Calculated properties

Formula, Space group, Case, Method, Remark, Result
4H-SiC, P63mc, "F on C's site next to a vacancy of Si, 4H polytype, charge -1, on the Si site with 4 C at 1.88 to 1.89 Å and the C site with 4 Si at 1.88 to 1.90 Å, atom: F with 3 Si at 1.91 to 2.36 Å, part of the defect", DFT (r2SCAN), -, ground-state q_Bader(F) -0.93 e
amorphous InGaZnO4 of low density (4.75 g/cm³), -, "Zn atom (bonded to 3 O; 3.21 Å from the defect) at an O vacancy (charge 0; the missing O was bonded to 1 In and 2 Ga; nearest metals Ga at 1.5 Å, In at 1.9 Å, Ga at 2.7 Å, Zn at 3.2 Å and Zn at 3.3 Å)", DFT (r2SCAN), such values missed their lab check; a learned potential made the glass, C_Q (e²qQ/h) of ⁶⁷Zn 51.9 MHz; η (EFG) 0.39
pristine ruthenium (0001) substrate, -, "C atom (in C9H15Pt; bonded to H, 2 C and Pt, and to Ru of the surface; C-C 1.46 to 1.48 Å, C-Pt 2.41 Å, C-surface Ru 2.32 Å; one of 2 alike) of the adsorbed product of the step Pt(MeCp)Me3 → C9H15Pt* + H* (Pt(MeCp)Me3 dissociates at a C-H bond of the ring's methyl), coverage 0.99 × 10¹⁴ cm⁻²", PBEsol ΔSCF on r²SCAN+rVV10 geometries, not checked against measurements; the product may have lower forms, "core-level C 1s binding-energy shift (relative to C bonded to H, 2 C and Pt in gaseous Pt(MeCp)Me3, 1.43, 1.43 and 2.33 Å from its heavy neighbours, after adding the adsorbate-free surface's work function) 0.16 eV"
"wurtzite AlN doped with 8.33% B on the cation sites, with the dopants aligned in continuous columns along the c axis", -, unstrained Al₄₄B₄N₄₈ supercell, hybrid DFT (HSE06), the same calculation in r2SCAN+rVV10 missed its lab check, "high-frequency relative permittivity ε∞ perpendicular to c 4.20; electronic contribution-only relative permittivity ε∞,33, 3 ∥ c 4.37"
nonpolar orthorhombic Pbcn HfO₂ co-doped with 12.5% Al on the cation sublattice and 6.25% F on the anion sublattice, -, "stress-free, Hf₂₈Al₄O₆₀F₄ SQS supercell, one configuration", HSE06 on r²SCAN+rVV10 geometries, not checked against measurements, calculated electronic band gap (counting any defect levels) 6.4 eV
isolated system of one neutral beryllium atom and one neutral niobium atom, -, "most stable electronic state found, E = 0 for the dissociated atoms", scalar-relativistic MP2, not checked against measurements, interatomic potential energy U(r) at r = 0.1 Å 11190.5 eV; interatomic potential energy U(r) at r = 0.125 Å 7713.4 eV; interatomic potential energy U(r) at r = 0.15 Å 5572.6 eV; interatomic potential energy U(r) at r = 0.2 Å 3245.1 eV; interatomic potential energy U(r) at r = 0.25 Å 2107.0 eV; interatomic potential energy U(r) at r = 0.3 Å 1445.8 eV
the reaction SiF3I* → SiF3* + I* on Si-terminated Mo3Si(110), -, -, r²SCAN+rVV10//rev-vdW-DF2, the same calculation in rev-vdW-DF2 missed its lab check, activation energy from the adsorbed reactant 0.23 eV; transition-state energy referenced to the vapour-phase reactant -0.30 eV
gaseous TaO(NH2)3, -, name: triamidooxotantalum, binary-encounter-Bethe (BEB) theory on Hartree-Fock orbitals with an ωB97M-V threshold, not checked against measurements; Hartree-Fock's electronic state may differ from DFT's, "kiz (Maxwellian, Te = 2 eV) 2.9e-16 m³/s; kiz (Maxwellian, Te = 3 eV) 2.4e-15 m³/s; kiz (Maxwellian, Te = 5 eV) 1.6e-14 m³/s; kiz (Maxwellian, Te = 10 eV) 8.4e-14 m³/s"
alpha-quartz SiO2, P3221, "Os on Si's site, net spin 3 μB at charge -1 and 2 μB at charge -2, in a metastable form at charge -2", DD-r²SCAN, -, "mass-weighted lattice relaxation ΔQ between the -1 and -2 charge states 2.08 amu^½ Å; max. atomic displacement, -1/-2 0.18 Å"
interstitial O at the Σ7 (321)[-111] symmetric tilt grain boundary in CsCl-type RuAl, -, area per solute atom of 1.00 nm², DFT (PBEsol), not checked against measurements, "change in ideal work of separation per segregant atom, Rice-Wang thermodynamic model, segregant at its most favourable site on either fracture surface (negative if embrittling) -1.46 eV"
Al(iPr-amd)(CH3)2 adsorbed on Al/Co-terminated CoAl(110), -, "iPr-amd: N,N'-diisopropylacetamidinate", rev-vdW-DF2, -, ΔZPVE on adsorption -0.01 eV; q_Bader(ads) -0.22 e; work function shift on adsorption at 1 adsorbate per 1.6 nm² -0.89 eV; maximum harmonic vibrational wavenumber of the adsorbate 3109 cm⁻¹
amorphous HfO₂ film surface with an areal OH density of 6.7/nm², -, "reaction O-H* + Hf(MeCp)2Me2 → O-Hf(MeCp)Me2* + MeCpH (Hf(MeCp)2Me2 = dimethylbis(methylcyclopentadienyl)hafnium), 10 Pa gas pressure, 1.19 nm² cell", transition-state theory on optB88-vdW//r²SCAN+rVV10, r2SCAN+rVV10 missed its lab check on sticking probabilities; a lower path may exist; crowded by its periodic images; one patch of a glass that a learned potential made; with estimated vibrations, "log10 of the net rate per site in s⁻¹ at 150 °C, for this reaction in the absence of competing ones -3.3; log10 of the net rate per site in s⁻¹ at 250 °C, for this reaction in the absence of competing ones -1.0; log10 of the net rate per site in s⁻¹ at 350 °C, for this reaction in the absence of competing ones -1.1; log10 of the net rate per site in s⁻¹ at 450 °C, for this reaction in the absence of competing ones -1.3"